Calculations on a (111)-oriented molybdenum trioxide surface (Cmcm, no. 63) (top layer half a plane of O, then O and O) with DFT-r2SCAN yield a Δz of surface O (positive away from the slab center) of -0.01 Å.
With DFT-r2SCAN, we obtain for a (-111)-oriented Ag2BiS3 surface (P-1, no. 2) (top layer AgBi, then 2 S) a Δz of surface Ag (positive away from the slab center) of -0.31 Å and a Δz of surface Bi (positive away from the slab center) of 0.08 Å.
With DFT-r2SCAN, we obtain for the (001) surface of Pb2As3O6Br (P21/m) (ending in Br over As) a Δz of surface Br (positive away from the slab center) of -0.14 Å.
With r²SCAN+rVV10, we obtain for a (010)-oriented Mg2ZnTe3 surface (Cc, no. 9) (top layer MgZnTe2, then MgTe) a Δz of surface Mg (positive away from the slab center) of -0.47 Å, a Δz of surface Te (positive away from the slab center) of 0.19 Å and a Δz of surface Zn (positive away from the slab center) of -0.57 Å.